Calculated properties

hybrid DFT (HSE06) run on cubic SZn, interstitial Cl, at the global minimum of its migration energy profile (remark: not checked against measurements) finished: trace of the relaxation volume tensor for q = -1, EF at the VBM = 27.3 Å³, charge-state -1 relaxation volume, Fermi level pinned to the conduction band edge = 17.1 Å³
hybrid DFT (HSE06) run on C in Fd-3m, Ge on C's site next to interstitial C, charge -1, spin 1/2, about Cs symmetry, nucleus: C with 4 C at 1.38 to 1.55 Å, 1.38 Å from the atom with the most spin finished: smallest-magnitude principal value of the ¹³C hyperfine tensor = -21.9 MHz, intermediate-magnitude principal value of the ¹³C hyperfine tensor = -22.8 MHz, principal ¹³C hyperfine coupling constant of largest magnitude = -27.5 MHz, core-polarization correction to the ¹³C Fermi-contact hyperfine coupling = 2.94 MHz